Computed values

compound & system & theory & remark & ⁷¹Ga quadrupolar coupling constant C_Q [MHz] \\
\hline
amorphous InGaZnO_x (In/Ga/Zn molar ratio 3/2/1) & Ga atom (bonded to 4 O; 2.47 Å from the defect) at interstitial H (charge +1; as a hydroxyl; nearest metals Ga at 2.5 Å, In at 2.7 Å, Zn at 2.8 Å, Ga at 3.1 Å and In at 3.1 Å) & HSE06 on r2SCAN geometries & such values missed their lab check; a learned potential made the glass; includes a lasting rearrangement of the glass & -12.4 \\